[DFT (r2SCAN)] titanium tantalum aluminum carbide TiTaAl₂C₄ [C2/m, no. 12], (010) surface plane, 4.6 Å thick: mean density of states in a window of roughly ±0.2 eV centred on EF = 0.474 states/eV per atom
[optB88-vdW] Ta-Rh compound TaRh₃ [P6₃/mmc, no. 194], (0001) surface plane, 6.6 Å thick: mean density of states in a window of roughly ±0.2 eV centred on EF = 1.069 states/eV per atom
[r2SCAN+SOC] copper germanide Cu₂Ge [P4/nmm, no. 129], (001) surface plane, 11.9 Å thick (remark: doubtful): mean density of states in a window of roughly ±0.2 eV centred on EF = 0.390 states/eV per atom
[hybrid DFT (HSE06)] silver nickel oxide AgNiO₂, (100)-cut slab, around 10 Å in thickness, indices relative to the ordered structure's axes, outermost O exchanged for Se: mean density of states in a window of roughly ±0.2 eV centred on EF = 0.071 states/eV per atom, spin polarization around the Fermi energy = 51.09 %
[DFT (r2SCAN)] Sr2Ca2Zn3 [R-3m]: mean density of states in a window of roughly ±0.2 eV centred on EF = 0.682 states/eV per atom
[HISS] Ir-Rh compound Ir₃Rh [I4/mmm, no. 139], (100) surface plane, 3.8 Å thick: mean density of states in a window of roughly ±0.2 eV centred on EF = 1.055 states/eV per atom
[DFT (LDA)] Ag-Cu-Al compound Ag₃Cu₂Al₃ [P3m1, no. 156], (11-20) surface plane, 7.1 Å thick: mean density of states in a window of roughly ±0.2 eV centred on EF = 0.323 states/eV per atom
[DFT (r2SCAN)] Rh-Co-Pt compound RhCo₂Pt, (100)-cut slab, ca. 7 Å thick: mean density of states in a window of roughly ±0.2 eV centred on EF = 0.961 states/eV per atom, spin polarization around the Fermi energy = -52.31 %, largest atomic spin magnetic moment = 2.141 μB
[DFT (r2SCAN)] CaYIr2Ga [Imm2]: mean density of states in a window of roughly ±0.2 eV centred on EF = 0.519 states/eV per atom
[HSE12s] ScZr2Au6 [C2/m], (100) surface, 6.5 Å film: mean density of states in a window of roughly ±0.2 eV centred on EF = 0.508 states/eV per atom
[r2SCAN+rVV10] scandium cobalt titanium silicide ScCoTiSi₂ [C2/m, no. 12], (010) surface plane, 5.8 Å thick: mean density of states in a window of roughly ±0.2 eV centred on EF = 0.900 states/eV per atom
[DFT (PBEsol)] Co-Pt compound Co₂Pt [C2/m, no. 12], (100) surface plane, 3.9 Å thick: mean density of states in a window of roughly ±0.2 eV centred on EF = 1.284 states/eV per atom, spin polarization around the Fermi energy = -77.99 %, largest atomic spin magnetic moment = 2.020 μB
[HSE03] Ca-Mg-Al compound CaMgAl [P-62m, no. 189], (10-10) surface plane, 13.5 Å thick (remark: doubtful): mean density of states in a window of roughly ±0.2 eV centred on EF = 0.509 states/eV per atom
[DFT (r2SCAN)] Ta-Nb-Mo compound TaNb₂Mo₃ [Cmmm, no. 65]: mean density of states in a window of roughly ±0.2 eV centred on EF = 0.665 states/eV per atom
[PBEsol+D3(BJ)] Mg-Ga compound Mg₂Ga [P6₃/mmc, no. 194], (10-11) surface plane, 10.6 Å thick: mean density of states in a window of roughly ±0.2 eV centred on EF = 0.410 states/eV per atom
[TASK] Mg3Pt7 [C2/m], (100) surface, 20.8 Å film: mean density of states in a window of roughly ±0.2 eV centred on EF = 0.541 states/eV per atom
[DFT (PBEsol)] Fe-Zn-Al compound Fe₂ZnAl [I-4m2, no. 119], (100) surface plane, 7.2 Å thick: mean density of states in a window of roughly ±0.2 eV centred on EF = 0.737 states/eV per atom, spin polarization around the Fermi energy = -43.48 %, largest atomic spin magnetic moment = 2.501 μB
[hybrid DFT (HSE06)] Ni-Cu-Sn compound Ni₃CuSn₃ [Cm, no. 8], (010) surface plane, 8.1 Å thick: mean density of states in a window of roughly ±0.2 eV centred on EF = 0.390 states/eV per atom
[HISS] Ti-Fe compound Ti₄Fe [I4/m, no. 87], (100) surface plane, 10.6 Å thick: mean density of states in a window of roughly ±0.2 eV centred on EF = 0.702 states/eV per atom
[HSEsol] tungsten carbide W₂C [P-31m, no. 162], (11-20) surface plane, 5.2 Å thick: mean density of states in a window of roughly ±0.2 eV centred on EF = 0.298 states/eV per atom
[AM05] La₂AsTe [P4/mmm, no. 123]: mean density of states in a window of roughly ±0.2 eV centred on EF = 0.406 states/eV per atom, average Fermi velocity = 6.487 10⁵ m/s
[N12] Mg-Ti-Cu-In compound MgTiCuIn, (110)-cut slab, ca. 11 Å thick: mean density of states in a window of roughly ±0.2 eV centred on EF = 0.992 states/eV per atom
[DFT (LDA)] TaRuCo2 [I4/mmm], (100) surface, 7.4 Å film: mean density of states in a window of roughly ±0.2 eV centred on EF = 1.222 states/eV per atom
[HSE12s] TaHf₂SSe₅ [Cm, no. 8]: mean density of states in a window of roughly ±0.2 eV centred on EF = 0.264 states/eV per atom